Calculated properties

PBEsol + Boltzmann transport with a constant relaxation time run on tetragonal Al4Ca (I4/mmm, No. 139), relaxed using the r2SCAN functional (remark: the same calculation in r2SCAN missed its lab check on Hall coefficients for a constant mean free path; the mean Hall coefficient's sign depends on the scattering that is assumed; so anisotropic that a polycrystal's value can lie far from the mean) finished: ordinary weak-field Hall coefficient at 295 K (negative if electron-like) (field along a) = 1.07 ×10⁻¹⁰ m³/C, ordinary weak-field Hall coefficient at 295 K (negative if electron-like) (field along c) = -0.857 ×10⁻¹⁰ m³/C, ordinary weak-field Hall coefficient at 295 K (negative if electron-like) (averaged over directions) = 0.426 ×10⁻¹⁰ m³/C
HSE06 + Boltzmann transport with a constant relaxation time run on TiNi2Cu (Pmmn), r2SCAN structure, axes a < c < b (remark: the same calculation in r2SCAN missed its lab check on Hall coefficients for a constant mean free path; so anisotropic that a polycrystal's value can lie far from the mean) finished: ordinary weak-field Hall coefficient at 295 K (negative if electron-like) (field along a) = 2.40 ×10⁻¹⁰ m³/C, ordinary weak-field Hall coefficient at 295 K (negative if electron-like) (field along b) = -1.05 ×10⁻¹⁰ m³/C, ordinary weak-field Hall coefficient at 295 K (negative if electron-like) (field along c) = 0.452 ×10⁻¹⁰ m³/C, ordinary weak-field Hall coefficient at 295 K (negative if electron-like) (averaged over directions) = 0.604 ×10⁻¹⁰ m³/C